Crystal  Space group  Method  E_f [eV per atom]
Au4HgTl2  R-3m  DFT (r2SCAN)  -0.01
Cs2PdAuCl5  P4/mmm, #123  DFT (LDA)  -1.28